{"compound": "ordered NbW₀.₅Mo₀.₅(110)", "space_group": "Fm3̄m, cubic", "system": "9.0 Å thick film", "method": "PBEsol", "surface energy [J/m²]": 2.90}
{"compound": "orthorhombic PtSi", "space_group": "Pnma, orthorhombic", "method": "HSE12s", "density of states within about 0.4 eV of the Fermi level [states/eV per atom]": 0.206}
{"compound": "Rh2Ni", "space_group": "Pmmn", "method": "HSE06", "density of states within about 0.2 eV of the Fermi level [states/eV per atom]": 0.661, "spin polarisation near the Fermi level [%]": -23.69, "largest spin moment on one atom [μB]": 1.159}
{"compound": "CoPt₂Ge₄", "space_group": "C2/m, monoclinic", "method": "SevenNet-l3i5 (machine-learned potential)", "bulk modulus [GPa]": 127}
{"compound": "rocksalt LaN", "space_group": "Fm3̄m, cubic", "method": "HSE06", "theoretical band gap [eV]": 0.62}
{"compound": "Y₂Pt₃AuAl₄", "space_group": "P4̄m2, tetragonal", "system": "neutral Al vacancy (site 1 of 3), simulation box of 30 atoms", "method": "PBEsol", "density of states within about 0.4 eV of the Fermi level [states/eV per atom]": 0.576}
{"compound": "NaZnSeH", "space_group": "R3̄m, rhombohedral", "system": "Cu atom occupying a Zn lattice site, substitution level 1/8", "method": "SCAN0", "remark": "doubtful", "theoretical widest gap near the Fermi level [eV]": 2.134}
{"compound": "CaNiGa₄", "space_group": "Pmma, orthorhombic", "method": "r2SCAN", "lattice constant a [Å]": 7.559, "lattice constant b [Å]": 3.967, "lattice constant c [Å]": 6.885, "density [g/cm³]": 6.075, "mean distance to the nearest neighbour [Å]": 2.533, "shortest distance between two atoms [Å]": 2.287}
{"compound": "YCuP", "system": "(112̄0)-oriented film, roughly 8 angstroms thick, using the ordered phase's crystallographic axes, outermost copper atoms replaced by cobalt", "method": "HISS", "density of states within about 0.2 eV of the Fermi level [states/eV per atom]": 0.222, "spin polarisation near the Fermi level [%]": -30.42, "largest spin moment on one atom [μB]": 1.740}
{"compound": "D022 NbAl₃(100)", "system": "5.7 Å thick film", "method": "r2SCAN", "surface energy [J/m²]": 2.19}
{"compound": "PuCoAl", "space_group": "P-62m", "system": "In substituting for Al, 11.1% In", "method": "PBEsol", "remark": "doubtful", "density of states within about 0.4 eV of the Fermi level [states/eV per atom]": 2.141, "spin polarisation near the Fermi level [%]": 66.43, "net spin moment of the cell [μB]": 40.06, "largest spin moment on one atom [μB]": 4.540}
{"compound": "SnP2O6F2", "space_group": "P-3", "system": "sheet, 2 layers", "method": "HSEsol", "electron affinity [eV]": 3.29}
{"compound": "Hf₆PtSe₂(101̄0)", "space_group": "P6̄2m, hexagonal", "system": "12.8 Å thick film", "method": "r2SCAN+SOC", "remark": "doubtful: it includes the strain energy of another functional's geometry", "surface energy [J/m²]": 1.21}
{"compound": "CoNi3Cu2", "space_group": "P3m1", "system": "(11-20) surface, 4.9 Å film", "method": "EAM (force field)", "surface energy [J/m²]": 1.96}
{"compound": "Ta3W2Mo", "space_group": "P2/m", "method": "vdW-DF3-opt2", "remark": "doubtful: it includes the strain energy of another functional's geometry", "formation energy [eV per atom]": -0.07}
{"compound": "ordered Hf₀.₅Zr₀.₅N", "space_group": "Pmmn, orthorhombic", "method": "r2SCAN", "formation energy [eV per atom]": -1.89}